| crystal | space group | system | functional | remark | ¹⁷O A_iso [MHz] | anisotropic part b of the ¹⁷O hyperfine interaction (A∥ = a_iso + 2b) [MHz] | nuclear quadrupole coupling constant of ¹⁷O [MHz] | net spin within the atom's Voronoi cell [electrons] |
|---|---|---|---|---|---|---|---|---|
| hafnium dioxide | Pca21 | pair made of a fluorine-on-oxygen substitution and a nitrogen-on-oxygen substitution, charge -1, spin 1/2, on the O site with 3 Hf at a mean 2.10 Å and the O site with 4 Hf at a mean 2.18 Å, about C1 symmetry, nucleus: O with 3 Hf at 2.03 to 2.15 Å, 2.15 Å from the atom with the most spin | PBEsol on HSE06 geometries | this charge is never the stable one; the electron may be partly the host's own | -11.5 | -4.72 | 1.76 | 0.066 |